Calculated properties

| compound | space group | method | remark | net moment [μB per atom] |
|---|---|---|---|---|
| trigonal Ga$_{13}$Sb$_{12}$Se$_{13}$ | No. 143 | r2SCAN+D4 | - | 0.00 |
| cubic lutetium digermanate | - | r²SCAN | - | 0.00 |
| pyrite-type platinum diantimonide | No. 205 | r2SCAN+rVV10 | - | 0.00 |
| Sc3Hf4TaN8 | R-3m | r²SCAN | - | 0.00 |
| Na2CrO3 | Cc | r²SCAN | the magnetic order is undecided | 0.33 |
| FePt3Ga4 | R3 | r²SCAN | the magnetic order is undecided | 0.00 |
| cubic PtZrSi | No. 216 | r²SCAN | - | 0.00 |
| orthorhombic Ba$_{24}$CsO$_{24}$ | No. 65 | r2SCAN+rVV10 | - | 0.00 |
| KBa2BiI2 | P-3m1 | r2SCANh | - | 0.00 |
| TiAlGe | Cmcm | r²SCAN | - | 0.00 |
| rhombohedral Hg$_2$Rh$_4$Mg$_5$ | No. 166 | r²SCAN | - | 0.00 |
| rhombohedral AlIn$_6$As$_7$ | No. 146 | r2SCAN+rVV10 | - | 0.00 |
| Li2C6(CO3) | P-3c1 | r2SCAN+rVV10 | - | 0.00 |
| rhombohedral Hf$_2$MgLi$_2$N$_4$ | No. 166 | r²SCAN | - | 0.00 |
| HfGe2F8 | C2/m | r2SCAN+rVV10 | - | 0.00 |
| monoclinic MoBi$_{15}$Sb$_{16}$Te$_{48}$ | No. 8 | r2SCAN+rVV10 | the magnetic order is undecided | 0.04 |
| monoclinic IrGe$_2$ | No. 10 | r²SCAN | - | 0.00 |
| orthorhombic VP$_2$O$_7$ | No. 24 | r²SCAN | - | 0.00 |
| cubic YLa$_3$Se$_6$ | No. 206 | r²SCAN | - | 0.00 |
| triclinic Nb$_3$SrF$_9$ | No. 2 | r²SCAN | - | 0.00 |
| orthorhombic dipotassium monosulfide (K$_2$S) | No. 38 | r2SCAN+rVV10 | - | 0.00 |
| monoclinic Ga$_2$Hf$_6$Y$_4$N$_5$ | No. 12 | r²SCAN | - | 0.00 |
| cubic Sn$_3$AgTe$_4$ | No. 221 | r²SCAN | - | 0.00 |
| orthorhombic IrRh$_5$As$_3$ | No. 38 | r²SCAN | - | 0.00 |